Computed values

r2SCAN+U predicts that Li2CoSiO4 (space group Pna21) has a maximum phonon frequency of 1006 cm^-1, a zone-center wavenumber νLO of the highest longitudinal mode of 1005 cm^-1, a phonon band centre of 450 cm^-1, a Debye temperature from the mean phonon frequency of 864 K, a largest gap in the vibrational density of states (VDOS) of 198 cm^-1 and a zero-point energy of 83.8 meV/atom.